Calculations on In5Al3P4Sb4 (R3m) (+1.6% biaxial strain in the (0001) plane) with DFT-PBEsol yield a cell volume per atom of 28.4 Å³/atom. With DFT-r2SCAN, we obtain for FeCo2Pb (Fm-3m) a formation energy per atom of 0.28 eV/atom. Calculations on Sc2Ni11AuIn2 (I4/mmm) with MGGAC yield a density of states within about 0.4 eV of the Fermi energy of 0.559 states/eV per atom, a degree of spin polarisation around EF of -54.49 % and a maximum site-projected spin moment of 0.378 μ_B. Calculations on PdTe5 (C2/m) (+2% biaxial strain in the (001) plane, other dimensions held) with WC yield a density of states within about 0.2 eV of the Fermi energy of 0.167 states/eV per atom. With MVS, we obtain for the Ag-Ni-Au compound Ag2NiAu (P4/mmm) (pressure: 6 GPa) (remark: doubtful: the average over energy may be far from the value at the Fermi level itself, and can even change the other way) a density of states within about 0.2 eV of the Fermi energy of 0.556 states/eV per atom. With DFT-r2SCAN, we obtain for Ga2Al2N3P (Cm) (uniaxial strain ∥ [001]: +2%, transverse dimensions constant) a theoretical energy gap of 0.00 eV. Calculations on GaAl3AsSb3 (P3m1) with WC yield a density of states within about 0.2 eV of the Fermi energy of 0.037 states/eV per atom. With DFT (LDA), we obtain for C10H18Br2N4S2Sn (P-1) (pressure: 0.5 GPa) a theoretical energy gap of 3.40 eV. Calculations on the gold germanide AuGe4 (Ccce) ((010) biaxial strain, ε = -1.2%) with DFT-HSE06 yield a density of states within about 0.2 eV of the Fermi energy of 0.335 states/eV per atom, an E_strained − E_unstrained of 2.679 meV/atom and a mean in-plane stress σ∥ (positive = tensile) of -1.794 GPa. With DFT-r2SCAN, we obtain for Cs2PbF2I4 (I4/mmm) an electron band mass of 0.44 m_0. Calculations on Sr2AgSb (Fm-3m) with LMBJ (remark: doubtful: the gap is so narrow that the bands may be inverted) yield a harmonic average of the effective mass of holes over crystal directions of 0.099 m_0. With BEEF-vdW, we obtain for the lanthanum lead oxide La4Pb2O (I4/mmm) (remark: doubtful: the average over energy may be far from the value at the Fermi level itself, and can even change the other way) a density of states within about 0.2 eV of the Fermi energy of 1.293 states/eV per atom. Calculations on the lithium calcium ruthenium oxide LiCa2RuO6 (I4/m) (ε_[110] = +0.8%, uniaxial) with DFT-HSE06 (remark: doubtful: the cells may differ in a second way, such as a distortion that only some of them made, so their differences needn't come from the stated change) yield a theoretical energy gap of 0.63 eV. Calculations on HfW3C2N2 (R-3m) with DFT-r2SCAN yield a density of states within about 0.2 eV of the Fermi energy of 0.566 states/eV per atom, an elastic stiffness c11 of 447.6 GPa, an elastic stiffness c12 of 236.6 GPa, an elastic stiffness c13 of 311.9 GPa, an elastic stiffness c33 of 355.4 GPa and an elastic stiffness c44 of 72.40 GPa. Calculations on ZnGaAsS (R3m) ((0001) biaxial strain, ε = -0.8%) with PET-MAD-S 1.6 (machine-learned potential) yield a cell volume per atom of 21.1 Å³/atom. Calculations on PbTiGeO5 (C2/c) with DFT-r2SCAN yield a harmonic average of the effective mass of holes over crystal directions of 0.840 m_0. Calculations on In3GaN4 (P3m1) with MACE-MPA-0 (machine-learned potential) yield a lowest zone-centre optic mode frequency (negative when imaginary) of 67.30 cm^-1. With DFT (LDA), we obtain for the barium chromium fluoride BaCrF6 (Fm-3m) a density of states within about 0.2 eV of the Fermi energy of 0.998 states/eV per atom, a degree of spin polarisation around EF of 100 % and a maximum site-projected spin moment of 1.841 μ_B. With MACE-MPA-0 (machine-learned potential), we obtain for MgCd3S3Se (Pmm2) a relative energy E_rel (reference: Pmmm ordering) of -5.753 meV/atom. Calculations on Pb3Cl4Br2 (P-3m1) with SCAN+rVV10 yield an electron band mass of 0.44 m_0. With DFT-PBEsol, we obtain for CoFe7B4 (Amm2) (at 9 GPa) a maximum distance from Fe to its first-shell neighbors of 2.623 Å and a volumetric strain of -3.236 %. With TASK, we obtain for the Ti-V-Fe-Co compound TiVFeCo (F-43m) (remark: doubtful) a density of states within about 0.2 eV of the Fermi energy of 0.819 states/eV per atom, a ⟨vF⟩ of 3.295 10⁵ m/s, a degree of spin polarisation around EF of -21.99 % and a maximum site-projected spin moment of 2.504 μ_B. Calculations on ordered PbSe0.5S0.5 (P4/mmm) ((001) biaxial strain, ε = +1.5%) with DFT (LDA) yield a cell volume per atom of 26.9 Å³/atom. With PET-OMAD-S (machine-learned potential), we obtain for ordered Pd4Te0.5S0.5 (P-4) (applied [110]–[001] shear of +4.5%) an E_strained − E_unstrained of 3.405 meV/atom and a stress in shear of 1.458 GPa.